Simulation summary

HSE06+D3(BJ) predicts that the Co(Te) defect in h-GaTe (1 of 16 replaced) (remark: doubtful: it includes the strain energy of another functional's geometry) has a substitution energy E_sub of 3.2 eV.

GGA-PBEsol predicts that the S(O) defect in cubic NbO (space group Pm-3m) (1 of 12 replaced) has a substitution energy E_sub of 4.1 eV.

HSE06+D3(BJ) predicts that the La(Hf) defect in rhombohedral ordered Hf0.75Ti0.25S2 (space group R-3m) (1 of 12 replaced) has a substitution energy E_sub of 1.6 eV.

MACE-MPA-0 (machine-learned potential) predicts that the P(S) defect in a sheet of NbS2 (1 of 24 replaced) (remark: doubtful: the cells may differ in a second way, such as a distortion that only some of them made, so their differences needn't come from the stated change) has a substitution energy E_sub of 1.4 eV.

HSE gives the P(Ge) defect (site 3 of 5) in orthorhombic SnGe5Si8 (space group Imm2) (1 of 10 replaced) (remark: doubtful: it includes the strain energy of another functional's geometry) a substitution energy E_sub of 0.6 eV.

MACE-MPA-0 (machine-learned potential) gives Sb substituting for Ge in Mg3Sc3CuGe2 (space group P31m) (1 in 6) a substitution energy E_sub of 0.0 eV.

PET-OMAD-S (machine-learned potential) predicts that the Cd(Ga) defect in tetragonal ordered ScRu2Ga0.5Al0.5 (space group P4/mmm) (1 of 4 replaced) has a substitution energy E_sub of 2.0 eV.

rVV10 gives the Cd(In) defect (site 2 of 6) in trigonal In6Se5S (space group P3m1) (1 of 18 replaced) a substitution energy E_sub of 0.7 eV.

PET-OMat-S (machine-learned potential) predicts that the Mn(Ge) defect in hexagonal Ni2Ge (space group P63/mmc) (1 of 12 replaced) has a substitution energy E_sub of 0.8 eV.

rMS-RPBEl gives the In(Pd) defect (site 1 of 4) in tetragonal VPd9Al2 (space group P4/mmm) (1 of 36 replaced) (remark: doubtful: it includes the strain energy of another functional's geometry) a substitution energy E_sub of -0.6 eV.

vdW-DF2 gives the Pt(Pd) defect (13-fold site) in orthorhombic Pd3B (space group Pnma) (1 of 24 replaced) (remark: doubtful: it includes the strain energy of another functional's geometry) a substitution energy E_sub of -0.1 eV.

optPBE-vdW predicts that Cd substituting for Pd (next to 6 Au and 6 Pd) in Pd5Au6 (space group C2/m) (1 in 15) (remark: doubtful: it includes the strain energy of another functional's geometry) has a substitution energy E_sub of -0.9 eV.

r²SCAN gives the Hf(Y) defect in tetragonal Y2BiO2 (space group I4/mmm) (1 of 10 replaced) (remark: doubtful: it includes the strain energy of another functional's geometry) a substitution energy E_sub of 1.0 eV.

optB88-vdW gives the Sn(Bi) defect in monoclinic Sc4BiSe2 (space group P21/m) (1 of 4 replaced) (remark: doubtful: it includes the strain energy of another functional's geometry) a substitution energy E_sub of 0.0 eV.

GGA-PBEsol gives the Ta(Hf) defect in tetragonal Hf2Zn (space group I4/mmm) (1 of 18 replaced) a substitution energy E_sub of 0.7 eV.

GGA-PBEsol gives the Sb(Zn) defect in ZnSiO3 ilmenite (1 of 8 replaced) a substitution energy E_sub of 4.7 eV.

r2SCAN+SOC predicts that the Ge(Pd) defect in orthorhombic Pd2B (space group Pnnm) (1 of 16 replaced) (remark: doubtful: it includes the strain energy of another functional's geometry) has a substitution energy E_sub of 2.3 eV.

PET-OMAD-S (machine-learned potential) gives Nb substituting for Sc in ScRhIn5 (space group P4/mmm) (1 in 4) a substitution energy E_sub of 1.9 eV.

r²SCAN predicts that Cu substituting for Si in tetragonal SiS2 (space group I-42d) (1 in 8) has a substitution energy E_sub of 4.2 eV.

HSE gives Co substituting for Si (site 1 of 3) in Ta5Si3 (space group Fmmm) (1 in 12) (remark: doubtful) a substitution energy E_sub of 2.5 eV.

HSE gives the Ge(Ga) defect in hexagonal Ti4NiGaN2 (space group P-6m2) (1 of 4 replaced) a substitution energy E_sub of -0.1 eV.

LDA predicts that V substituting for Te (site 2 of 2) in Ag2Te2O7 (space group Imma) (1 in 8) (remark: doubtful: it includes the strain energy of another functional's geometry) has a substitution energy E_sub of -4.8 eV.

r²SCAN predicts that Au substituting for Cu in infinite-layer SrCuO2 (space group P4/mmm) (1 in 8) has a substitution energy E_sub of 1.3 eV.

r²SCAN predicts that the As(Ge) defect (3-fold site) in monoclinic La2Pt2Ge3 (space group P21/m) (1 of 12 replaced) has a substitution energy E_sub of -0.4 eV.

vdW-DF gives the Br(S) defect (site 2 of 3) in monoclinic ordered PbS0.5Se0.5 (space group Pm) (1 of 6 replaced) (remark: doubtful: it includes the strain energy of another functional's geometry) a substitution energy E_sub of 0.0 eV.

HSE gives the Zn(Al) defect in hexagonal ZrPt3Al2 (space group P63/mmc) (1 of 12 replaced) a substitution energy E_sub of 0.9 eV.

r2SCAN-L predicts that the Hg(Zn) defect (site 2 of 2) in tetragonal ZrPd5Zn4 (space group P4/mmm) (1 of 16 replaced) (remark: doubtful: it includes the strain energy of another functional's geometry) has a substitution energy E_sub of 1.3 eV.

r2SCAN+SOC predicts that the Cd(Au) defect (site 1 of 3) in orthorhombic Sr2MgAu4In3 (space group C222) (1 of 12 replaced) (remark: doubtful: it includes the strain energy of another functional's geometry) has a substitution energy E_sub of 0.5 eV.

r²SCAN predicts that the Te(P) defect (site 4 of 6) in triclinic RuP3 (space group P-1) (1 of 36 replaced) has a substitution energy E_sub of 3.1 eV.

r²SCAN gives the Hf(Nb) defect in tetragonal KNbO3 (1 of 6 replaced) (remark: doubtful: it includes the strain energy of another functional's geometry) a substitution energy E_sub of 0.0 eV.

TM predicts that the Co(Ru) defect in monoclinic RuAgO4 (space group C2/c) (1 of 4 replaced) (remark: doubtful: it includes the strain energy of another functional's geometry) has a substitution energy E_sub of 1.6 eV.

r²SCAN predicts that the Ti(Sc) defect in cubic ScCuZnAl (space group F-43m) (1 of 8 replaced) (remark: doubtful: it includes the strain energy of another functional's geometry) has a substitution energy E_sub of 0.7 eV.